Computed values

When B at a vacancy trap on the C sublattice of Mo2C (Pbcn) is calculated with RPBE on rescaled r2SCAN geometries (remark: not checked against measurements), the log₁₀ c_v for 50% B trapping at 100 °C (c_v in vacancies per host atom) is -23.0, the log₁₀ c_v for 50% B trapping at 400 °C (c_v in vacancies per host atom) is -12.9 and the log₁₀ c_v for 50% B trapping at 800 °C (c_v in vacancies per host atom) is -8.3.